Calculated properties

HgZnS2 (P3m1) (-1% biaxial strain in the (10-10) plane) was studied in PET-OMAD-S+D3(BJ) (machine-learned potential) (remark: without LO-TO splitting), where its highest zone-center phonon frequency equals 346 cm⁻¹.
rhombohedral ZrSi2N4 (R3m) was studied in PET-OMat-S (machine-learned potential), where its volume equals 11 Å³ per atom.
pyrite-type platinum diantimonide was studied in DFT (PBE), where its theoretical band gap equals 0.0 eV. Measurements on it find a band gap of 0.11 eV (single crystal, thermal gap, resistivity).
2H-Si0.5Ge0.5 (-0.75% uniaxial strain parallel to [1-100]) was studied in DFT-LDA, where its lowest optical phonon at the zone centre (negative if imaginary) equals 71.98 cm⁻¹.
orthorhombic Fe2PtNi (Pmmm) (biaxial ε∥ = -1.6%, (010) plane) was studied in DFT (PBEsol), where its net magnetic moment equals 1.6 μB per atom.
hexagonal MgCo6Sn6 (P6/mmm) was studied in PET-OMat-S (machine-learned potential), where its volume equals 16 Å³ per atom.
Within DFT (PBEsol), orthorhombic ordered Sc0.6Al0.4N (Immm) (biaxial ε∥ = -1%, (001) plane) is found to have a volume of 10 Å³ per atom.
Zn2SiO4 (I-42d) (+0.75% biaxial strain in the (001) plane) was studied in rigid-ion Morse (force field), where its energy relative to the unstrained cell equals 0.400 meV/atom and its mean in-plane stress, positive in tension equals 0.789 GPa.